1. amorphous ternary oxide containing gallium and zinc in a mole ratio of 2 to 1, Ga atom (with a share of the trapped electrons; neighbours O at 1.85, 1.92 and 2.05 Å; nearest metal Zn at 2.43 Å; 1.71 Å from the defect) at an O vacancy (charge 0; the missing O was bonded to 2 Ga and 1 Zn; nearest metals Ga at 1.7 Å, Zn at 1.7 Å, Ga at 2.4 Å, Ga at 3.2 Å and Ga at 3.5 Å): r²SCAN (remark: a learned potential made the glass) additional s electron count in the atom's sphere compared with its defect-free value 0.14
2. α-quartz SiO2 (0001) face, 9.7 geminal silanols per square nanometre, after adding 0.7 HF units per square nanometre, recoil ejection of SiF(OH) from the surface, kick along the outward normal to the group SiF(OH) as a whole, which has 2 Si-O bonds to the surface and whose Si lies 3.17 Å below the highest atom, 1.44 nm² cell at 0 K, one trajectory after a recoil of 18.82 eV, the departing fragment being the kicked atoms with any ligands that hung on them, less any that have broken away: r²SCAN molecular dynamics (remark: may be off, as the trajectory didn't conserve energy well) rise of the departing fragment at 7.22 fs 0.53 Å, rise of the departing fragment at 14.74 fs 1.01 Å, rise of the departing fragment at 24.45 fs 1.50 Å, rise of the departing fragment at 38.94 fs 2.00 Å, rise of the departing fragment at 62.89 fs 2.51 Å, rise of the departing fragment at 95.36 fs 3.01 Å
3. amorphous In-Ga-Zn oxide (In:Ga:Zn = 5:1:6), hydroxyl's O at interstitial H (charge +1): LAK ΔSCF on r²SCAN geometries (remark: a learned potential made the glass; some sites aren't minima in HSE06; some sites include a lasting rearrangement of the glass) 1-sigma scatter of the oxygen 1s core-electron binding energy shift (ΔCEBE) across 30 sites 0.40 eV
4. inward diffusion of N at the Al-terminated θ-CuAl2(001) surface, the most weakly bound atom of an adsorbed layer of 9.6 N atoms/nm² (7 per cell), with the others left on the surface, from its most stable site up to 2.15 Å deep to that 2.15 to 5 Å deep: r²SCAN+rVV10 on rescaled rev-vdW-DF2 geometries (remark: not checked against measurements; the layer reconstructs the surface, and other reconstructions may be lower; a whole plane shifted sideways, so it may depend on the slab's size; metastable, as a structure with another adatom moved lies lower; the saddle leads to a state with another adatom moved; not the effective barrier, as the route passes a lower minimum that would trap the atom) transition-state energy relative to the initial state, excluding zero-point energy 1.60 eV